Simulation summary

A surface Hf atom (bonded to 6 O, and to I of the adsorbate; 1.3 Å below the adsorbate-free surface's top heavy atom) beside reacted HI (split into I (on Hf) and H (on O)) on pristine monoclinic HfO₂(1̄11) (adsorption density 0.76 nm⁻²) was studied in r2SCAN+rVV10 (remark: other products may be lower), where its shortest Hf–O bond length equals 2.05 Å, its d_max(Hf–O) equals 2.21 Å and its Hf(surface)-I(adsorbate) bond distance equals 2.96 Å.